{"formula": "Ga2ReN3", "sg": "P63/mmc", "xc": "DFT-r2SCAN", "magnetic moment [μB per atom]": 0.00}
{"formula": "Cu4MgO3", "sg": "Pm", "xc": "DFT-r2SCAN", "magnetic moment [μB per atom]": 0.00}